We ran r2SCAN with half a core hole on an O atom (of a hydroxyl; neighbours Zn at 2.00 Å (which has 4 O), In at 2.16 Å (5 O), In at 2.60 Å (6 O); H at 0.977 Å; 0.98 Å from the defect) at interstitial H (charge +1; as a hydroxyl; nearest metals Zn at 2.3 Å, In at 2.5 Å, Zn at 2.8 Å, In at 2.9 Å and Zn at 3.1 Å) in amorphous InGaZnO4 cooled from the melt at 270 K/ps (broadening width 1 eV, energies corrected to reproduce the experimental peak in ZnO) (remark: such values missed their lab check; a learned potential made the glass) and found that its oxygen K-edge XAS onset (0.25 Mb cross-section threshold) is 533.34 eV, its O K-edge XAS intensity-weighted average energy (IWAE, 528–548 eV) is 539.80 eV, its E_peak (O K-edge XAS, peak 1 of 2) is 537.0 eV and its O K-edge NEXAFS peak energy (2nd peak out of 2) is 540.3 eV.